[r²SCAN+U+rVV10] MnHgKCl₅ (C2/c, no. 15): CBM effective mass = 0.74 m_0